Calculated properties

- AlGa2 in No. 139, with the lattice vectors of InGa2: r2SCAN D(E) averaged from about 0.2 eV below to about 0.2 eV above E_F 0.400 states/eV per atom
- Zr4HfTaMo2C8 in C2/m, -1% biaxial strain in the (001) plane: PBEsol D(E) averaged from about 0.4 eV below to about 0.4 eV above E_F 0.327 states/eV per atom, total energy per atom referenced to zero strain 4.232 meV per atom, average in-plane stress (tensile positive) -5.756 GPa
- TaNbSe in Imma: HSE03 (remark: doubtful: it includes the strain energy of another functional's geometry) E_rel (reference: P4mm ordering, 54% unlike pairs) 2.616 meV per atom
- Ta2NbN3 in P-6: PET-OMat-S (machine-learned potential) bulk modulus 299 GPa
- ordered Sn0.5Si0.5O2 in No. 173: r2SCAN volume per atom 19.2 Å³/atom
- BaFeO5Sr2 in No. 71, spin polarization neglected: SCAN+rVV10 D(E) averaged from about 0.2 eV below to about 0.2 eV above E_F 0.785 states/eV per atom
- MnI3 in P63/mcm: rev-vdW-DF2 largest single-site spin moment (m_max) 3.706 μB
- CNNbZr in No. 51, +1% (001) biaxial strain, out-of-plane dimension fixed: LDA D(E) averaged from about 0.2 eV below to about 0.2 eV above E_F 0.261 states/eV per atom
- S4Se4TaW3 in No. 44: r2SCAN+D3(BJ)+SOC D(E) averaged from about 0.4 eV below to about 0.4 eV above E_F 0.262 states/eV per atom
- WTi4 in C2/m: EAM (force field) volume per atom 17.5 Å³/atom
- InO2Sb in No. 166: MS0 D(E) averaged from about 0.2 eV below to about 0.2 eV above E_F 0.150 states/eV per atom, average v_F 12.71 10⁵ m/s
- TeZr in No. 186: r2SCAN mass per unit volume 6.312 g cm⁻³, average nearest-neighbor distance ⟨d_NN⟩ 2.858 angstrom, cell length a 3.748 angstrom, c 9.466 angstrom, shortest interatomic distance involving Zr 2.858 angstrom
- trigonal FeGa2S4, collinear AFM, moments changing sign from one (10-10) plane to the next: r2SCAN+rVV10 largest single-site spin moment (m_max) 3.431 μB
- Ag2Co2Ir3 in No. 8, under biaxial strain of -1.6% in the (001) plane: SevenNet-0 (machine-learned potential) volume per atom 14.5 Å³/atom
- Cu2HgS2Se2Sn in No. 1, at a pressure of 4 GPa: r2SCAN computed band gap E_g 0.00 eV
- BGa2InSb4 in No. 160: r2SCAN+SOC volume per atom 27.6 Å³/atom
- Rb2Hg3Ti2S8 in P-1: r2SCAN (remark: doubtful) orientationally averaged effective hole mass (harmonic average) 1.396 mₑ
- ZnPbSeTe in P3m1: HSE06 computed minimum direct energy gap 1.569 eV, orientationally averaged effective hole mass (harmonic average) 0.373 mₑ
- CFe2Ga in No. 194: r2SCAN (remark: not the ground state) volume per atom 10.6 Å³/atom
- Mg3Pd2Y in No. 191: HSE03 lowest optical-branch frequency at the BZ center (negative for an imaginary mode) 77.06 cm-1
- Cu2ZnSiSe4 in Pmn21: HSE12 computed minimum direct energy gap 2.078 eV, median photon energy of the optical transitions 6.521 eV [observed: smallest direct gap 2.35 eV (wurtz-stannite, 300 K)]
- Cs3FH2 in No. 63: rSCAN (remark: doubtful: it includes the strain energy of another functional's geometry) formation energy per atom -1.09 eV/atom
- Fe2PdTi3 in No. 123: MACE-MPA-0 (machine-learned potential) elastic stiffness coefficient c44 60.87 GPa, Poisson's ratio (Hill) 0.352, longitudinal acoustic velocity (polycrystalline average) 5.400 km/s, polycrystalline transverse sound velocity 2.582 km/s, θ_D from the mean sound velocity 359.9 K
- Al2MoTi3 in No. 65, under biaxial strain of -3% in the (100) plane: PBEsol D(E) averaged from about 0.4 eV below to about 0.4 eV above E_F 0.628 states/eV per atom, total energy per atom referenced to zero strain 28.91 meV per atom, average in-plane stress (tensile positive) -10.04 GPa
- LiRhSbSc in No. 216: HLE16 Δn (n_e − n_o) 0.000
- GeO8Si2Zr in No. 6: mTASK orientationally averaged effective hole mass (harmonic average) 1.653 mₑ
- ordered W0.8Mo0.2N in No. 187, under biaxial strain of -1.5% in the (11-20) plane: r2SCAN volume per atom 10.0 Å³/atom
- MnFeZrGe2 in I-4m2, at 3 GPa: mTASK magnetic moment per atom 1.13 μB per atom
- Fe5Ge in P-3m1: AM05 magnetic moment per atom 1.85 μB per atom
- Fe2PdPt in No. 47: LDA (remark: doubtful: it includes the strain energy of another functional's geometry) formation energy per atom -0.07 eV/atom
- C10H6Te2 in No. 2: HSE06+D3 computed minimum direct energy gap 2.912 eV, orientationally averaged effective hole mass (harmonic average) 2.228 mₑ
- CuMgO4Zn2 in No. 121: PBEsol D(E) averaged from about 0.2 eV below to about 0.2 eV above E_F 0.636 states/eV per atom, spin polarization ratio near the Fermi energy -95.32 %, largest single-site spin moment (m_max) 0.560 μB